{"compound": "Fe2AlB2", "space_group": "Cmmm", "system": "Mn substituting for Fe, 1 in 10", "method": "TM", "density of states within about 0.4 eV of the Fermi level [states/eV per atom]": 0.366, "spin polarisation near the Fermi level [%]": 11.09, "net spin moment of the cell [μB]": 12.55, "largest spin moment on one atom [μB]": 1.331}
{"compound": "PdZn3", "space_group": "C2/m", "system": "neutral Pd vacancy, 32-atom cell", "method": "HISS", "density of states within about 0.4 eV of the Fermi level [states/eV per atom]": 0.236}
{"compound": "Ta₂Nb₂MoSe₁₀", "space_group": "R3m, no. 160", "method": "r2SCAN+D3(BJ)-ATM", "density of states within about 0.4 eV of the Fermi level [states/eV per atom]": 0.554}
{"compound": "PtAg₈", "space_group": "I4/mmm, no. 139", "method": "HISS", "density of states within about 0.4 eV of the Fermi level [states/eV per atom]": 0.207}
{"compound": "La6IrTe2", "space_group": "P31m", "system": "Cl substituting for Te, 1 in 6", "method": "DFT-r2SCAN", "density of states within about 0.4 eV of the Fermi level [states/eV per atom]": 0.962}
{"compound": "Sc₂SiGe", "space_group": "Pm, no. 6", "method": "DFT-r2SCAN", "density of states within about 0.4 eV of the Fermi level [states/eV per atom]": 0.481, "energy of mixing from ScSi and ScGe in the Cmcm structure [meV/atom]": 8.193}
{"compound": "MgFeBi2O6", "space_group": "R3", "system": "As substituting for Bi (site 2 of 2), 1 in 8", "method": "DFT-r2SCAN", "density of states within about 0.4 eV of the Fermi level [states/eV per atom]": 0.095, "spin polarisation near the Fermi level [%]": 91.28, "net spin moment of the cell [μB]": 18, "largest spin moment on one atom [μB]": 3.966}
{"compound": "SrAg4Ge2", "space_group": "P2/m", "system": "neutral Ag interstitial, 28-atom cell", "method": "BLYP", "density of states within about 0.4 eV of the Fermi level [states/eV per atom]": 0.310}